## bixbyite In₂O₃, Rh_In, charge +1, spin 1/2, on the In site with 6 O at a mean 2.18 Å, about Ci symmetry, nucleus: In with 6 O at 2.11 to 2.29 Å, 3.34 Å from the atom with the most spin, mean of 2 alike
HSE results
remark: the isotropic part lacks core polarization
smallest-magnitude principal value of the ¹¹⁵In hyperfine tensor: 67.9 MHz
A(¹¹⁵In) principal value (second largest in magnitude): 70.3 MHz
largest-magnitude principal component of the indium-115 hyperfine interaction: 88.6 MHz